| crystal | space group | case | method | remark | result |
|---|---|---|---|---|---|
| clean (-111) face of ZrO2 in the monoclinic phase | - | Cl atom (bonded to Ta, and to Zr of the surface; one of 2 alike) of intact adsorbed TaCl5, adsorption density 0.75 nm⁻² | r2SCAN ΔSCF on r2SCAN+rVV10 geometries | its lab check passed, but had no case like this | Cl 2p3/2 BE (vs. E_vac of the adsorbate-free surface, one-point calibration to experiment) 203.86 eV |
| 2H-AlN | - | Re at the Al position (ReAl), charge -1, spin 5/2, about C3v symmetry, nucleus: Al with 4 N at 1.89 Å, 5.14 Å from the atom with the most spin | r2SCAN on HSE06 geometries | - | ²⁷Al C_Q 0.76 MHz; Voronoi atomic spin population ρ 0.004 electrons |
| MoOF4* → MoF4* + O* on Mo(110) precovered with 10.7 CO/nm² | - | surface cell area 1.12 nm² | RPBE//rev-vdW-DF2 | the barrier may be far too high, as the path may not begin at the reactant's lowest pose; the saddle has no imaginary mode on a rigid slab; any barrier to entering the layer is left out | TS energy vs. gas-phase reactant 1.85 eV |
| amorphous In-Zn-O with In:Zn = 1:2 | - | O atom (neighbours Zn at 2.00 Å (which has 4 O), Zn at 2.07 Å (5 O), In at 2.11 Å (5 O), In at 2.17 Å (6 O)), pristine structure from quench run 4, 1 eV line broadening, absolute energy scale set by the measured peak of ZnO | LAK with a full core hole on r2SCAN geometries | such values missed their lab check; a learned potential made the glass | oxygen K-edge XAS onset (0.25 Mb cross-section threshold) 531.57 eV; O K-edge XAS centroid (528–548 eV) 538.40 eV; O K-edge NEXAFS peak position (1st of 3) 533.8 eV; O K-edge photoabsorption peak location (no. 2 of 3) 535.7 eV; photon energy at the 3rd of 3 O K-edge absorption maxima 537.5 eV |
| Hg(C2HO4)(H2O)5⁺ (aq) | - | octahedral, singlet, ligand bound by 1 carboxyl O, protonated at carboxyl O; ligand, in any protonation state: oxalate | ωB97M-V/SMD//B3LYP-D4 with 12 explicit outer waters | - | combined IAO charge of all outer-sphere H2O molecules 0.51 e |
| adsorbate-free (-111) face of monoclinic-phase HfO2 | - | band of the antisymmetric N-C stretch of CH3 bonded to N (mixed with the rock of CH3 bonded to N; the higher in wavenumber of 2 such; one mode per cell) at the reacting site after the step SiMe2(NMe2)2 → SiMe2(NMe2)* + NMe2*, cell area 1.3 nm² | GGA-PBEsol | not checked against measurements; the product may have lower forms; rough, from few k-points | in-plane IR intensity per cell (x + y) 74 km/mol |
| TaF5 on Al-terminated Al3Ta(110) with 2.9 I atoms per nm² preadsorbed | - | surface cell area 1.4 nm² | r2SCAN+rVV10//rev-vdW-DF2 | the same calculation in rev-vdW-DF2 missed its lab check on clean surfaces; an adsorbed state may be short-lived | adsorption energy, with more negative values meaning stronger binding -2.43 eV; change in adsorption energy relative to the clean surface (positive = weaker binding) 0.14 eV |
| HfZrO4 | No. 7 | Ti at the Hf position (TiHf), spin state with total moment 1 μB for defect charge -1 and 2 μB for defect charge -2 | r²SCAN | such values missed their lab check | relaxation energy in charge state -1, from the equilibrium geometry of charge state -2 0.72 eV; Huang–Rhys factor S for relaxation in charge state -1 from the geometry of charge state -2 12; ħω_eff, charge state q = -1, along the -1/-2 configuration coordinate 50 meV; ħω_eff, charge state q = -2, along the -1/-2 configuration coordinate 44 meV |